First-principles data

Task: estimate the HISS result for interstitial O near the interface of amorphous Al2O3 on amorphous InGa3Zn2O8 (2.9 Å into the amorphous Al2O3 from interface 2, bonded to 2 O at charge +2, bonded to 3 Al at charge -2) (remark: one site in one model; shallow levels aren't counted).
Answer: stable charge state q at EF = EV (amorphous InGa3Zn2O8) 2 e and charge state of lowest formation energy at the conduction band minimum of amorphous InGa3Zn2O8 -2 e

Q: What does r2SCAN give for defect complex V_O + 2 F near the heterointerface of an amorphous HfO2 film on amorphous InGa3Zn2O8 (z = 0.1 Å into amorphous HfO2, with z = 0 at interface 2) (remark: one site in one model; shallow levels aren't counted; includes a wider rearrangement of the stack)?
A: The stable charge state q at EF = EV (amorphous InGa3Zn2O8) is 1 e and the charge state of lowest formation energy at the conduction band minimum of amorphous InGa3Zn2O8 is 0.00 e.